Simulation summary

Zinc incorporated on the magnesium sublattice in MgNi2Cu3 (space group P6/mmm) (on 1 of 6 sublattice sites) was studied in r²SCAN, where its lattice constant a equals 4.733 Å, its lattice constant c equals 4.013 Å, its mean distance from the doped site to its 6 nearest neighbours equals 2.535 Å and its change in volume per atom equals -0.307 %.

CoCu6Al (space group R-3m) was studied in EAM (force field), where its volume equals 12.7 Å³/atom.

Within HSE06, La2Cu3Si (space group P6_3/mmc) is found to have a calculated band gap of 0.00 eV.

The (100) facet of Li2SnO3 (space group Cmc2_1) (film thickness 15.1 Å) was studied in PBEsol, where its mean distance to the nearest neighbour equals 1.923 Å, its distance between the film's outermost nuclei equals 13.46 Å and its shortest distance between two atoms equals 1.847 Å.

Within r²SCAN, a (10-11) film of VSn (about 8 Å thick, with Ge for the outermost Sn) (remark: doubtful) is found to have a work function of 4.37 eV.

HfIrCoAl (space group I-4m2) was studied in HISS, where its density of states within about 0.4 eV of the Fermi level equals 0.189 states/eV per atom, its spin polarisation near the Fermi level equals 97.93 % and its largest spin moment on one atom equals 1.642 μB.

Within HSE06, RbNbI4Cl2 (space group P-1) (remark: doubtful: it includes the strain energy of another functional's geometry) is found to have a formation energy of -1.08 eV/atom.

A 2D sheet of HfSn2PtSe8 (space group Cm) (1L) was studied in rVV10, where its formation energy equals -0.43 eV/atom.